{"compound": "Cs₃RbCd₂Pb₂", "space_group": "Pm", "system": "neutral vacant Cs site (Va_{Cs}) (site 3 of 3), 32-site supercell", "method": "r2SCAN50", "net spin moment of the cell [μB]": 1, "largest spin moment on one atom [μB]": 0.202}
{"compound": "MgZn2O3", "space_group": "P-3m1", "system": "neutral Zn vacancy (site 2 of 2), 48-atom cell", "method": "r²SCAN", "net spin moment of the cell [μB]": 2, "largest spin moment on one atom [μB]": 0.191}
{"compound": "Na₅NpO₆", "space_group": "C2/m", "system": "neutral vacant O site (Va_{O}) (site 2 of 2), 36-site supercell", "method": "HLE17", "net spin moment of the cell [μB]": 2, "largest spin moment on one atom [μB]": 1.530}
{"compound": "InP", "system": "Hf-on-In substitution (Hf_{In}), 1 in every 16 substituted", "method": "r²SCAN", "net spin moment of the cell [μB]": 0.926, "largest spin moment on one atom [μB]": 0.382}
{"compound": "MgSn₄ZnO₆", "system": "neutral vacant Sn site (Va_{Sn}) (site 1 of 4) in a sheet, 36-site supercell", "method": "r2SCAN+D3(BJ)", "net spin moment of the cell [μB]": 2, "largest spin moment on one atom [μB]": 0.108}
{"compound": "Rb2VAs2", "space_group": "Ibam", "system": "Bi substituting for V, 1 in 6", "method": "r2SCAN+rVV10", "net spin moment of the cell [μB]": 4, "largest spin moment on one atom [μB]": 1.380}
{"compound": "WAlO₄", "space_group": "C2/m", "system": "P-on-O substitution (P_{O}) (site 3 of 3), 1 in every 24 substituted", "method": "r²SCAN", "net spin moment of the cell [μB]": 1, "largest spin moment on one atom [μB]": 0.295}
{"compound": "Pb₇Se₄Te₃", "space_group": "Cm", "system": "neutral antisite Se on the Pb sublattice (Se_{Pb}) (site 2 of 7), 42-site supercell", "method": "OFR2", "net spin moment of the cell [μB]": 2, "largest spin moment on one atom [μB]": 0.505}
{"compound": "In5Al3P3As5", "space_group": "Pm", "system": "neutral As vacancy (site 4 of 5), 32-atom cell", "method": "LDA", "remark": "doubtful", "net spin moment of the cell [μB]": 0.061, "largest spin moment on one atom [μB]": 0.017}
{"compound": "Ge₂Sb₄SeTe₇", "space_group": "Cm", "system": "Ti-on-Sb substitution (Ti_{Sb}) (site 1 of 4), 1 in every 12 substituted", "method": "r2SCAN+rVV10", "net spin moment of the cell [μB]": 1, "largest spin moment on one atom [μB]": 1.019}
{"compound": "O1-NiO₂", "space_group": "P3̄m1", "system": "Zn-on-Ni substitution (Zn_{Ni}), 5.56% Zn doping", "method": "rVV10", "net spin moment of the cell [μB]": 2, "largest spin moment on one atom [μB]": 0.236}
{"compound": "NiTa2O6", "space_group": "P42/mnm", "system": "Cr substituting for Ni, 25% Cr", "method": "r2SCAN+rVV10", "remark": "doubtful: the moment doesn't fit the electron count, so bands are partly filled on this k-mesh", "net spin moment of the cell [μB]": 8.667, "largest spin moment on one atom [μB]": 2.749}